## (001)-oriented anatase TiO₂ after surface hydroxylation (4.7 × 10¹⁴ terminal OH groups/cm²), surface Ti atom (bonded to 6 O; 1.5 Å below the adsorbate-free surface's top heavy atom) beside intact adsorbed MoO2Cl2, surface concentration Γ = 0.78 nm⁻²
r²SCAN on r²SCAN+rVV10 geometries results
remark: the real surface's full reconstruction is left out
Bader charge of Ti (ground state): 2.34 e
Bader charge of Ti (with the core hole, counting its charge): 2.14 e

## an extra Ti atom in amorphous Si3N4, charge 0, mean over cells
DFT-r2SCAN results
remark: a learned potential made the glass; charge or spin leaves the guest in some cells
Bader charge of Ti (at the transition state of migration): 1.68 e
net spin moment (at the transition state of migration): 0.5 μB
distance from Ti to its nearest atom (at the transition state of migration): 1.91 Å
strain energy of the glass (at the transition state of migration): 8.32 eV